Computed values

Task: estimate the rev-vdW-DF2 result for HCOOH/Ru(10-15) with 1.8 preadsorbed C6H5C2H5 per nm² (1.69 nm² cell, PhEt: ethylbenzene) (remark: an adsorbed state may be short-lived).
Answer: shortest O–Ru bond length between adsorbate and surface 2.02 Å, shortest C–Ru bond length between adsorbate and surface 2.11 Å, longest O-C bond length in the adsorbate 1.45 Å, C–H bond length in the adsorbate 1.10 Å and O–H bond length in the adsorbate 0.98 Å